First-principles data

initially bare α-Al2O3(0001), after replacing 5.1 O per nm² by 2 Br each, 1.37 nm² cell / rev-vdW-DF2//r²SCAN+rVV10 (remark: a rebuilt layer, which a real surface needn't reach) / ΔV_vac relative to the unmodified surface, referenced to the bulk-like potential in the slab interior 2.98 eV
a-InGaZnO (In:Ga:Zn = 2:1:3), O atom (neighbours In at 2.05 Å (which has 3 O), In at 2.14 Å (5 O), In at 2.18 Å (6 O); 3.24 Å from the defect) at an O vacancy (charge +1; the missing O was bonded to 2 In and 2 Zn; nearest metals In at 1.9 Å, Zn at 2.1 Å, In at 2.4 Å, Zn at 2.5 Å and Zn at 3.5 Å) / r²SCAN (remark: not checked against measurements; a learned potential made the glass; this form is never the stable one in HSE06) / oxygen-17 isotropic hyperfine coupling (HFC) -37.0 MHz / smallest-magnitude principal value of the ¹⁷O hyperfine tensor -25.9 MHz / ¹⁷O hyperfine tensor eigenvalue of second-largest magnitude -26.1 MHz / ¹⁷O hyperfine coupling Azz (largest-magnitude principal value) -59.0 MHz